Computed values

adlayer of dmap on Al-terminated Ni2Al3(10-11), 1.21 nm² cell, dmap: 1-dimethylamino-2-propoxide by rev-vdW-DF2 (remark: not checked against measurements) → mean formation energy per adsorbate (0.8 per nm², against CH4(g), H2O(g), NH3(g) and H2(g)) 1.90 eV, mean formation energy per adsorbate (1.7 per nm², against CH4(g), H2O(g), NH3(g) and H2(g)) 1.98 eV, mean formation energy per adsorbate (2.5 per nm², against CH4(g), H2O(g), NH3(g) and H2(g)) 2.27 eV, mean formation energy per adsorbate (4.1 per nm², against CH4(g), H2O(g), NH3(g) and H2(g)) 2.91 eV, mean formation energy per adsorbate (5.0 per nm², against CH4(g), H2O(g), NH3(g) and H2(g)) 3.29 eV
C5H5 adsorbed on Rh(100), A = 1.82 nm² by r2SCAN+rVV10//rev-vdW-DF2 (remark: not checked against measurements) → mean formation energy per adsorbate (0.6 per nm², against CH4(g) and H2(g)) 3.53 eV, mean formation energy per adsorbate (1.1 per nm², against CH4(g) and H2(g)) 3.55 eV, mean formation energy per adsorbate (1.7 per nm², against CH4(g) and H2(g)) 3.59 eV, mean formation energy per adsorbate (2.2 per nm², against CH4(g) and H2(g)) 3.63 eV, mean formation energy per adsorbate (2.8 per nm², against CH4(g) and H2(g)) 3.68 eV, mean formation energy per adsorbate (3.3 per nm², against CH4(g) and H2(g)) 4.17 eV
an adlayer of CH3O on Al/Cu-terminated θ-CuAl2(101), 1.41 nm² cell by rev-vdW-DF2 (remark: not checked against measurements; the surface itself rearranges) → mean formation energy per adsorbate (4.3 per nm², against CH4(g), H2O(g) and H2(g)) -0.24 eV, mean formation energy per adsorbate (5.7 per nm², against CH4(g), H2O(g) and H2(g)) -0.17 eV, mean formation energy per adsorbate (8.5 per nm², against CH4(g), H2O(g) and H2(g)) -0.05 eV